LaRu2Si (space group Cmcm) by DFT-r2SCAN → volume 19.0 Å³/atom
TaMo4Se10 (space group P1) by GFN1-xTB (tight binding) → volume 19.4 Å³/atom
SrAu2GeO4 (space group I222), under uniaxial strain of -2% in the [010] direction by DFT-r2SCAN → volume 16.2 Å³/atom
KTmO2 (space group R-3m) by DFT-PBEsol → volume 15.3 Å³/atom
ordered Sc2Mg0.5Zn0.5Ga (space group P4/mmm) by SevenNet-0 (machine-learned potential) → volume 19.9 Å³/atom
BaRuN3 (space group Pmc21) by DFT-r2SCAN → volume 18.3 Å³/atom
Cd3SnO (space group Pm-3m) by DFT-r2SCAN → volume 20.3 Å³/atom
Lu2ZnPtO6 (space group C2/m) by MACE-MPA-0 (machine-learned potential) → volume 12.1 Å³/atom
ZrIrCo (space group Imma), biaxial ε∥ = -1%, (010) plane by PET-OMat-S (machine-learned potential) → volume 15.2 Å³/atom
ordered CuIn0.5Ga0.5Te2 (space group I-42m) by DFT-PBEsol → volume 28.1 Å³/atom
HfAu4Ag (space group C2/m) by DFT-HSE06 → volume 18.2 Å³/atom
In2Al6As6BiSb (space group Cm) by DFT-r2SCAN → volume 26.1 Å³/atom